Q: What does r2SCAN+rVV10 give for the reaction HfCp(NMe2)3 → C11H22HfN3* + H* (by C-H scission; HfCp(NMe2)3 = (cyclopentadienyl)tris(dimethylamido)hafnium) at a full inhibitor layer of trimethoxy(propyl)silane (bound by Si(nPr)(OMe)3 → SiC5H13O2* + CH2O* + ½ H2; 2.0 per nm²), less one molecule per cell, on bare tungsten(110) (1.48 nm² surface unit cell) (remark: the reference layer relaxed to a lower form)?
A: The reacting C-H distance at the transition state is 1.61 Å, the reacting H-W distance at the transition state is 1.83 Å and the reacting C-W distance at the transition state is 2.13 Å.

Q: What does r2SCAN+rVV10 give for the reaction Ru(EtCp)2 → C14H17Ru* + H* (by C-H scission; Ru(EtCp)2 = bis(ethylcyclopentadienyl)ruthenium) at a full inhibitor layer of diethyl disulfide (bound by Et2S2 → 2 C2H5S*; 2.5 per nm²) on bare ruthenium(0001) (1.57 nm² surface unit cell) (remark: an unconfirmed saddle; the inhibitors move aside, over an unknown barrier)?
A: The reacting C-H distance at the transition state is 1.58 Å, the reacting H-Ru distance at the transition state is 1.68 Å and the reacting C-Ru distance at the transition state is 2.36 Å.